Computed values

crystal; space group; case; functional; result
alpha-Al2O3; R-3c; Rh-on-Al substitution, charge-neutral; r2SCAN; "nearest-neighbor Rh–O distance (3 O atoms) 2.01 Å; longitudinal force constant Φ_L(Rh–O) for the 3 O atoms nearest to Rh 12.6 eV/Å²; Rh–O distance (4th to 6th nearest O atoms) 2.02 Å; k_stretch(Rh–O) for the 4th–6th nearest O 11.8 eV/Å²"
bixbyite In2O3; -; Rh-on-In substitution, In site with S6 symmetry, neutral charge state; PBEsol; "nearest-neighbor Rh–O distance (6 O atoms) 2.06 Å; longitudinal force constant Φ_L(Rh–O) for the 6 O atoms nearest to Rh 6.2 eV/Å²"